Calculated properties

| Formula | System | Method | S (600 K, doping 1e+18 cm⁻³) [μV K⁻¹] | S (600 K, doping 1e+19 cm⁻³) [μV K⁻¹] | S (600 K, doping 1e+20 cm⁻³) [μV K⁻¹] |
|---|---|---|---|---|---|
| B2 RbBr | conduction electrons | r2SCAN + spin-orbit coupling | -440 | -246 | -89 |